Within DFT (LDA), monoclinic calcium metavanadate (CaV2O6) (C2/m) (remark: doubtful: it includes the strain energy of another functional's geometry) is found to have a ΔEf of -2.9 eV/atom. Measurements on CaV2O6 (C2/m) find a formation enthalpy of -2329.3 kJ/mol (single crystal, 298 K).
orthorhombic Ca2ZnTe2S (Immm) was studied in DFT-r2SCAN, where its ΔEf equals -1.4 eV/atom.
rhombohedral Sc3SbSe2Te4 (R3m) was studied in r²SCAN+rVV10 (remark: doubtful: it includes the strain energy of another functional's geometry), where its ΔEf equals -1.2 eV/atom.
tetragonal Ti2MoNi (P4/mmm) was studied in TM, where its ΔEf equals -0.2 eV/atom.
Within MACE-MPA-0 (machine-learned potential), Co5Al4Si (P4/mmm) is found to have a ΔEf of -0.6 eV/atom.
Within r²SCAN-L, tetragonal TiCo2Al2 (I4/mmm) (remark: doubtful: it includes the strain energy of another functional's geometry) is found to have a ΔEf of -0.4 eV/atom.
tetragonal lanthanum fluorosulfide (LaSF) (P4/nmm) was studied in PBEsol+D3 (remark: doubtful: it includes the strain energy of another functional's geometry), where its ΔEf equals -3.3 eV/atom.
Within r²SCAN+rVV10, trigonal W2CrSe4Te2 (P3m1) (remark: not the ground state; doubtful) is found to have a ΔEf of -0.4 eV/atom.
Within DFT-PBEsol, tetragonal ZrAuLi (I4mm) is found to have a ΔEf of -0.3 eV/atom.
Within WC, Y2GaAg (Fm-3m) is found to have a ΔEf of -0.5 eV/atom.
Within DFT-r2SCAN, hexagonal Ni3Ag2Bi (P-6m2) is found to have a ΔEf of 0.3 eV/atom.
tetragonal scandium niobate (ScNbO4) (I4_1/a) was studied in DFT-r2SCAN, where its ΔEf equals -3.4 eV/atom.
trigonal Ca2Ni3 (P-3m1) was studied in MS2 (remark: doubtful: it includes the strain energy of another functional's geometry), where its ΔEf equals 0.0 eV/atom.
Within DFT-r2SCAN, orthorhombic HgCd2Te3 (Pmn2_1) is found to have a ΔEf of -0.4 eV/atom.
Within DFT-r2SCAN, tetragonal Mo2Ga (I4/mmm) is found to have a ΔEf of -0.1 eV/atom.
Within DFT-PBEsol, rhombohedral InAlS3 (R32) is found to have a ΔEf of -0.8 eV/atom.
Within WC, tetragonal AgCuSn2 (P4/mmm) is found to have a ΔEf of 0.1 eV/atom.
cubic Ta6NiPt (Pm-3) was studied in DFT-HSE06, where its ΔEf equals -0.3 eV/atom.
Within SevenNet-l3i5 (machine-learned potential), tetragonal HgMnPd (P4/nmm) (remark: not the ground state; doubtful: it relaxed to a cell whose proportions differ from the given one's by over 8%) is found to have a ΔEf of -0.1 eV/atom.
tetragonal Fr2CdH4 (I4/mmm) was studied in DFT-r2SCAN, where its ΔEf equals -0.1 eV/atom.
rhombohedral BaPtZnIn (R3m) was studied in DFT-PBEsol, where its ΔEf equals -0.5 eV/atom.
tetragonal Y2TaNbSi2 (P-4m2) was studied in OFR2, where its ΔEf equals -0.6 eV/atom.
Within MACE-MPA-0 (machine-learned potential), monoclinic InGaY4As6 (Cm) is found to have a ΔEf of -0.8 eV/atom.
Within PET-MAD-S 1.6 (machine-learned potential), orthorhombic AgCuAl (Ama2) is found to have a ΔEf of -0.1 eV/atom.